Calculated properties

## cluster of 3 Mo atoms on a WSe₂ monolayer, most stable cluster geometry obtained, surface reaction not included
DFT (PBEsol) results
remark: the same calculation in r2SCAN+rVV10 missed its lab check; rests on an intact structure that is metastable against reacting with the surface
reaction energy for cluster(N) → cluster(N−1) + isolated adatom, all adsorbed: 3.29 eV

## amorphous carbon-doped silicon oxide (SiCOH) with a methyl/Si molar ratio of one third (represented by Si₃₀C₁₀O₅₅H₃₀), one Kr atom, at the bottleneck found in one amorphous cell, encircled by 11 Si and 11 O atoms, centered 1.21 Å from the closest unperturbed network atom, Kr and H making the closest contact at 2.64 Å
r²SCAN on r²SCAN+rVV10 geometries results
remark: not checked against measurements; the glass is a bond-switching model
permeation energy barrier ΔE_perm (top of the easiest pathway through the glass, with the free gas as zero): 1.03 eV
overall diffusion barrier along the optimal minimum-energy path (MEP) through the glass, referenced to the lowest-energy site: 1.07 eV

## reaction Ni(Me-amd)2(g) + 3 SiH2I2(g) → NiSi(s) + 2 CH3NC(CH3)NCH2(g) + 2 SiHI3(g) + 3 H2(g), Me-amd: N,N'-dimethylacetamidinate
CCSD(T) with measured sublimation enthalpies and rev-vdW-DF2's formation energy of the solid results
change in enthalpy on reaction, ΔH, at 298 K: 0.55 eV

## antiparallel bilayer HfSe₂ sliding from AbC AcB to AbC BaC stacking, under a normal load of 2 GPa, stacking sequence read from the bottom, uppercase = anion
DFT-LDA results
remark: not checked against measurements
shear-type domain boundary energy (Frenkel-Kontorova): 0.889 eV/nm
FK-model line energy of a tensile stacking boundary: 1.393 eV/nm
Frenkel–Kontorova width of a tensile-type domain wall: 5.08 nm

## gaseous c-C4H7F, name: fluorocyclobutane
ωB97X-D3(BJ) results
ZPVE: 2.838 eV

## otherwise H-covered (112̄0) surface of 4H-SiC, reaction H2O(g) → OH* + H* (dissociative adsorption; OH goes to the Si atom and H to the C atom) at two bonded surface atoms (bare Si and bare C), surface cell area 1.07 nm²
RPBE//r²SCAN+rVV10 results
remark: not checked against measurements
energy of adsorption before reaction, with negative values for bound states: -0.38 eV
reaction energy relative to the separated reactants: -3.21 eV

## low-density a-InGaZnO₄ model with ρ = 5.24 g·cm⁻³, O atom (bonded to 2 In and 1 Ga; 2.86 Å from the defect) at an O vacancy holding one H (charge +1; as H on metal; the missing O was bonded to 2 In and 1 Ga; nearest metals In at 2.0 Å, Ga at 2.0 Å, In at 2.1 Å, Ga at 3.0 Å and In at 3.5 Å)
LAK on r²SCAN geometries results
remark: such values missed their lab check; a learned potential made the glass
nuclear quadrupole coupling constant C_Q of ¹⁷O: 3.07 MHz

## cyclo[C(CHCH3)CHCHCHCH] adsorbed on Ni-terminated δ-Ni2Si(100) (axes b < a < c)
detailed balance with unit sticking on RPBE//rev-vdW-DF2 results
remark: the same calculation in rev-vdW-DF2 missed its lab check on binding energies
desorption rate constant at 200 °C, log10(k/s⁻¹): 7.0
desorption rate constant at 300 °C, log10(k/s⁻¹): 9.0
desorption rate constant at 400 °C, log10(k/s⁻¹): 10.4

## the reaction CH* → C* + H* on Mo/Si-terminated tetragonal MoSi2(110)
RPBE//rev-vdW-DF2 results
barrier height from the adsorbed reactant to the transition state: 1.73 eV

## AlN(0001), with NH2 on three in four of the top Al atoms and NH3 on the rest, surface Al atom (bonded to 4 N; 1.8 Å below the surface's top heavy atom; one of 12 alike)
r²SCAN ΔSCF on r²SCAN+rVV10 geometries results
remark: its lab check passed, but had no case like this; the slab has an unscreened polarization field
final-state contribution to the Al 2p3/2 core-level shift relative to the substrate peak: 0.18 eV

## InGaZnO4 (R3m) with Nb on 6.25% of the Ga sites (7.7×10²⁰ cm⁻³), crystal with Ga and Zn in separate layers, periodic array of neutral dopants, at the undoped r2SCAN lattice, site symmetry m, no spin-orbit coupling
DFT (r2SCAN) results
remark: not checked against measurements; another form is close in energy, and other methods may prefer it
energy shift of the top of the valence band on doping, with the cores of the host atoms lined up: -0.029 eV
band-unfolding weight of the VBM state: 95 %
proportion of the VBM wavefunction residing on Nb: 0.1 %
energy of the minority-spin valence band edge relative to the majority-spin edge: 0.003 eV
energy shift of the bottom of the conduction band on doping, with the cores of the host atoms lined up: 0.025 eV
Bloch character retained by the conduction band edge: 98 %

## Br⁻ formation via the gas-phase ion-pair process AgBr + e → Br⁻ + Ag⁺ + e
r²SCAN-D4//ωB97X-D3(BJ) results
remark: not checked against measurements
0 K thermochemical threshold energy: 7.30 eV

## scission of chemisorbed CH₂N into adsorbed HCN and adsorbed H on CsCl-type RuSi(110) with Ru/Si termination
rev-vdW-DF2 results
length of the breaking C-H bond in the transition state: 1.61 angstrom
magnitude of the TS imaginary frequency with the slab atoms held fixed: 613 cm^-1
net atomic Bader charges summed over the adsorbate in the transition state: -1.13 e
ΔE_ZPE‡ for the forward reaction: -0.17 eV

## bare a-Al₂O₃ surface, surface Al atom (bonded to 4 O; 2.4 Å below the adsorbate-free surface's top heavy atom) beside reacted TiCl4 (split into Cl3Ti (on Al and O) and Cl (on Al)), adsorbate coverage of 0.90 per nm²
PBEsol ΔSCF on r²SCAN+rVV10 geometries results
remark: its lab check passed, but had no case like this; one small patch, and a learned potential made the glass; other products may be lower
Al 2p3/2 relative binding energy (substrate line set to zero): 0.39 eV

## amorphous phase of In-Ga-Zn-O with 2:3:1 cation stoichiometry, In atom (bonded to 5 O and 1 H; to 6 O without the defect; 2.03 Å from the defect) at an O vacancy holding one H (charge +1; as H on metal; the missing O was bonded to 1 In and 2 Ga; nearest metals Ga at 1.7 Å, In at 2.0 Å, Ga at 2.8 Å, Ga at 2.9 Å and Ga at 3.3 Å)
DFT (r2SCAN) results
remark: such values missed their lab check, which had only other elements; a learned potential made the glass
¹¹⁵In C_Q: 302 MHz
η_Q: 0.22

## (110)Si/SiO₂ structure, O atom (bonded to 2 Si at 1.61 to 1.62 Å with an angle of 153°; 2.5 Å from the defect's centre; 4.9 Å into the amorphous SiO2 from the interface) at an O vacancy (charge 0; 5.5 Å into the amorphous SiO2 from the interface) in a stack
PBEsol ΔSCF on HSE06 geometries results
remark: atoms' shifts narrowly missed their lab check; one small model of the interface
O 1s CLS vs. the same atom with the defect absent: -0.12 eV
O 1s ΔBE, initial-state part (with defect minus without, same atom): 0.14 eV
final-state (screening) contribution to the O 1s binding energy shift relative to the same atom in the defect-free structure: -0.26 eV